Calculated properties

VTaGe<sub>4</sub> (C2/m, No. 12) was studied in DFT-r2SCAN, where its shortest distance from Ge to its first shell of neighbours equals 2.669 Å and its longest distance from Ge to its first shell of neighbours equals 3.446 Å.
GeTe<sub>2</sub> (P2<sub>1</sub>/c, No. 14) was studied in r2SCAN+D3(BJ), where its shortest distance from Ge to its first shell of neighbours equals 2.595 Å and its longest distance from Ge to its first shell of neighbours equals 2.616 Å.
SrGeNb2O8 (C2/m) was studied in DFT-HSE06, where its shortest distance from Ge to its first shell of neighbours equals 1.848 Å and its longest distance from Ge to its first shell of neighbours equals 1.904 Å.
Within DFT-r2SCAN, yavapaiite-type SrGeP<sub>2</sub>O<sub>8</sub> (C2/m, No. 12) is found to have a shortest distance from Ge to its first shell of neighbours of 1.827 Å and a longest distance from Ge to its first shell of neighbours of 1.893 Å.